Computed values

We ran GGA-PBEsol on Ba2O6PbPt2Sr in Cm (biaxial ε∥ = +0.8%, (010) plane) and found that its strain energy per atom is 1.247 meV atom⁻¹ and its mean in-plane stress (negative in compression) is 1.510 GPa. When CoLa2NiO6 in R-3 ([11-20]–[1-100] shear strain: +2.4%) is calculated with MACE-MPA-0 (machine-learned potential), the strain energy per atom is 1.120 meV atom⁻¹ and the shearing stress (τ) is 1.240 GPa. When AlAsGaP in R3m (-1% axial strain in the [0001] direction) is calculated with GFN1-xTB (tight binding), the strain energy per atom is 0.759 meV atom⁻¹ and the uniaxial stress (tension positive) is -1.105 GPa. We ran r²SCAN on O9Sr3Ti2Zr in P-3m1 (biaxial ε∥ = +1.2%, (0001) plane) and found that its strain energy per atom is 3.897 meV atom⁻¹ and its mean in-plane stress (negative in compression) is 4.058 GPa. We ran r²SCAN+rVV10 on Ag2PbS4Zn in I-4 (biaxial ε∥ = -0.5%, (001) plane) and found that its strain energy per atom is 0.161 meV atom⁻¹ and its mean in-plane stress (negative in compression) is -0.222 GPa. When Mg2N2Zn in I4/mmm (-2% axial strain in the [100] direction) is calculated with TM, the strain energy per atom is 4.038 meV atom⁻¹ and the uniaxial stress (tension positive) is -5.294 GPa. We ran GGA-PBEsol on MgPSb3Si2Zn in P1 (+0.8% axial strain in the [001] direction) and found that its strain energy per atom is 0.398 meV atom⁻¹ and its uniaxial stress (tension positive) is 0.615 GPa. We ran PET-OMat-S (machine-learned potential) on GeSi7 in P-4m2 (ε_biax = +4.5% in the (001) plane, all other strains zero) and found that its strain energy per atom is 47.06 meV atom⁻¹ and its mean in-plane stress (negative in compression) is 7.340 GPa. When MnP-type PtGe in Pnma (-1.5% biaxial strain in the (001) plane) is calculated with PET-OMat-S (machine-learned potential), the strain energy per atom is 4.695 meV atom⁻¹ and the mean in-plane stress (negative in compression) is -3.025 GPa. When Al3AsNP in P3m1 (biaxial ε∥ = -0.5%, (11-20) plane) is calculated with PET-OMAD-S (machine-learned potential), the strain energy per atom is 0.424 meV atom⁻¹ and the mean in-plane stress (negative in compression) is -0.792 GPa. We ran GGA-PBEsol on Al2GaInP4 in Amm2 (biaxial ε∥ = +0.5%, (001) plane) and found that its strain energy per atom is 0.350 meV atom⁻¹ and its mean in-plane stress (negative in compression) is 0.582 GPa. When BeCdS4Zn2 in R3m (biaxial ε∥ = -1.5%, (0001) plane) is calculated with r²SCAN, the strain energy per atom is 3.892 meV atom⁻¹ and the mean in-plane stress (negative in compression) is -2.166 GPa.